{"compound": "monoclinic HfO2", "space_group": "P21/c", "system": "Hg on Hf's site, charge -1, spin 1/2, about C1 symmetry, nucleus: Hg with 6 O at 2.12 to 2.40 Å, part of the defect, 2.21 Å from the atom with the most spin", "method": "r2SCAN on HSE06 geometries", "remark": "the isotropic part lacks core polarization", "A_iso(¹⁹⁹Hg) [MHz]": -1304, "anisotropic ¹⁹⁹Hg hyperfine constant b (A∥ = a + 2b) [MHz]": -117}